Simulation summary

* distorted cubic TaN(100) without adsorbates, surface Ta atom (bonded to 5 N, and to N of the adsorbate; 0.6 Å below the adsorbate-free surface's top heavy atom; one of 3 alike) beside reacted Sn(NMe2)4 (split into C6H18N3Sn (on Ta) and C2H6N (on Ta)), coverage 0.65 per nm²: r2SCAN ΔSCF on r2SCAN+rVV10 geometries (remark: its lab check passed, but had no case like this; the thin slab distorts; the surface is metastable, as it has a lower form; the slab is probably too thin, so it may be 0.4 eV off; other products may be lower) tantalum 4f7/2 core-electron binding energy shift (ΔCEBE) from the same level in the substrate 0.00 eV, Ta 4f7/2 core-level shift excluding final-state screening, relative to the same line of the substrate -0.06 eV, ΔBE_final(Ta 4f7/2) vs. substrate peak 0.06 eV
* clean NiSi(010) (Pnma setting, b the shortest axis), Ta atom (bonded to 5 F, and to Ni of the surface) of intact adsorbed TaF5, coverage 0.89 per nm²: r2SCAN ΔSCF on r2SCAN+rVV10 geometries (remark: not checked against measurements; the thin slab distorts; the surface is metastable, as it has a lower form; partly dissociated, with a bond stretched by over 18%; at best metastable, as a reacted form is lower; less sure for a transition metal in a compound) EB(Ta 4f7/2) + Φ(adsorbate-free surface) − EB(Ta 4f7/2 of Ta bonded to 5 F in gas-phase TaF5) -4.89 eV, Ta 4f7/2 binding-energy shift excluding final-state relaxation, with the pre-adsorption surface work function added (reference: Ta bonded to 5 F in gas-phase TaF5) -0.65 eV, final-state (FS) term of the Ta 4f7/2 CLS (ref. Ta bound to 5 F in TaF5 gas, adsorbate-free surface WF added) -4.24 eV